Relaxed structures from a DFT study of these cases:
- the sublimation BeCl2(s) → BeCl2(g); framework structure
- the sublimation 2 BeCl2(s) → Be2Cl4(g); framework structure
- gaseous BeCl2 in the saturated vapor over solid BeCl2; framework structure
- gaseous Be2Cl4 in the saturated vapor over solid BeCl2; framework structure
- gaseous Be2Cl4, the dimer of BeCl2

They can include metastable forms, forms that only their symmetry keeps from distorting, and reference structures, such as a clean host or a free molecule. Many lattices were held, and may come from another functional.

The crystal (BeCl2), relaxed in rev-vdW-DF2 with the lattice free:
{"group": "I4_1/acd", "origin": 2, "cell": {"a": 10.474, "c": 18.107}, "sites": [["Be", "32g", 0.0938, 0.1252, 0.3113], ["Cl", "16d", 0, 0.25, 0.0059], ["Cl", "16e", 0.1986, 0, 0.25], ["Cl", "32g", 0.0297, 0.0257, 0.8757]]}
